Calculated properties

At the HISS level, an O vacancy with added 2 H near the interface of SiO2 on relaxed Si0.5Ge0.5(001) (0.0 Å into the amorphous SiO2 from interface 1) (remark: one site in one model; a metastable level in HSE06; the passivant doesn't stay bonded at the defect; the same calculation in HSE06 missed its lab check) shows a thermodynamic charge-state transition energy (+2/+1) from the valence band top of Si$_{0.5}$Ge$_{0.5}$ of 0.19 eV.

According to HSE06, a Si vacancy near the interface of HfO$_{2}$/SiO$_{2}$ on Si$_{0.5}$Ge$_{0.5}$(001) pseudomorphically strained to Si (7.4 Å into the Si$_{0.5}$Ge$_{0.5}$ from interface 1, the upper (001) face of Si$_{0.5}$Ge$_{0.5}$ against SiO$_{2}$, site bonded to 4 Si) (remark: one site in one model; one charge is only metastable; the defect moves or rebonds away from this site; a nearby site is lower; a lower state of another sort isn't counted; its rebonding leaves an atom further out short of a bond; not converged with the cell's size; this method missed its lab check) has a thermodynamic charge-state transition energy (-1/-2) from the valence band top of Si$_{0.5}$Ge$_{0.5}$ of -0.57 eV, a thermodynamic transition level (-1/-2), energy below the conduction band edge of Si$_{0.5}$Ge$_{0.5}$ of 1.31 eV, a (-1/-2) charge transition level above the a-SiO$_{2}$ VBM of 3.94 eV, a (-1/-2) charge transition level below the CBM of amorphous SiO$_{2}$ of 3.54 eV, a (-1/-2) charge transition level above the a-HfO$_{2}$ VBM of 3.16 eV and a (-1/-2) charge transition level below the CBM of amorphous HfO$_{2}$ of 2.40 eV.